Cs2Ca2PAs (P4mm) | DFT-PBEsol | lowest optical phonon at the zone centre (negative if imaginary): 45.01 cm⁻¹
TaMoW2 (Fm-3m) | vdW-DF2 | lowest optical phonon at the zone centre (negative if imaginary): 155.5 cm⁻¹
AgKIn2O2 (Cm) | MACE-MPA-0 (machine-learned potential) | lowest optical phonon at the zone centre (negative if imaginary): 53.30 cm⁻¹
CaLaGaSn (Amm2) | DFT-PBEsol | lowest optical phonon at the zone centre (negative if imaginary): 79.82 cm⁻¹